crystal; symmetry; system; theory; remark; surface energy [J/m2]
RhCo5Ni(11-20) surface; R3m, No. 160; thickness t = 5.0 Å; PET-OMat-S (machine-learned potential); -; 2.35
LaScPd2Ga2(10-10) surface; P-3m1, No. 164; thickness t = 3.8 Å; HSE03+SOC; doubtful: it includes the strain energy of another functional's geometry; 1.47
Be2HgZnS4; Cm; (010) surface, 5.5 Å film; MACE-MPA-0 (machine-learned potential); -; 0.28
Sc3Ru2Al; P4/mmm; (110) surface, 4.6 Å film; PET-MAD-S 1.6 (machine-learned potential); -; 1.80
W2GeSi3; P21/m; (001) surface, 7.9 Å film; r2SCAN; -; 2.34
La2Mn2CGe2; C2/m; (010) surface, 4.1 Å film; HISS; doubtful: it includes the strain energy of another functional's geometry; 0.36
YScSe2(11-20) surface; R3m, No. 160; thickness t = 9.6 Å; BEEF-vdW; doubtful: it includes the strain energy of another functional's geometry; 0.94
MnFe2CoNi2(110) surface; P4/mmm, No. 123; thickness t = 5.2 Å; MACE-MPA-0 (machine-learned potential); -; 2.24
Hf2AlC MAX phase(11-20) surface; -; thickness t = 4.9 Å; PBEsol; -; 2.53
Sr4O3F2(010) surface; C2/m, No. 12; thickness t = 7.2 Å; LDA; doubtful: it includes the strain energy of another functional's geometry; 1.14
MgLaPd4In2(11-20) surface; R-3m, No. 166; thickness t = 4.5 Å; PBEsol; -; 1.05
La2PtSn2(010) surface; C2/m, No. 12; thickness t = 4.6 Å; rev-vdW-DF2; doubtful: it includes the strain energy of another functional's geometry; 1.12